Calculations on GeLi2Se2Te in Imm2 with PBEsol (remark: doubtful) yield a low-frequency dielectric constant of 9.2. With r²SCAN, we obtain for Mg2Sn2Sr in I4/mmm (+2.4% uniaxial strain parallel to [110]) a lattice parameter a of 4.803 Å, a c-axis length of 12.33 Å, a theoretical density of 4.364 g/cm³, an average distance from each atom to its closest neighbor of 3.044 Å, a minimum first-shell distance around Sr of 3.637 Å and a maximum first-shell bond length around strontium of 3.908 Å. With M06-SX, we obtain for AsRbS2 in Cc a calculated lowest direct bandgap of 3.102 eV. With HSE06, we obtain for magnesium carbodiimide in R-3m ((0001)-plane biaxial strain: -2%) a calculated lowest direct bandgap of 6.082 eV. With PET-OMat-S (machine-learned potential), we obtain for Ca2SnZn in P4/mmm a formation enthalpy of -0.47 eV atom⁻¹. Calculations on Al4BAs5 in R3m with GFN1-xTB (tight binding) (remark: without LO-TO splitting) yield a highest-frequency Γ mode without LO–TO splitting of 580 cm-1. With PET-OMat-S (machine-learned potential), we obtain for MoNb4 in P-1 a V/N of 17.7 Å³/atom. With HSE06, we obtain for NiScSn in F-43m a minimum optical phonon frequency ω_min at the Γ point (imaginary modes negative) of 161.7 cm-1.